Computed values

Fe1 Sb2 (Pnnm, orthorhombic)
functional: r2SCAN
largest atomic moment: 2.09 μB
magnetisation: 0.00 T
size of the spin polarisation at Fermi level: 0.00 %
lead of parallel spins over the best other order: -15 meV per magnetic atom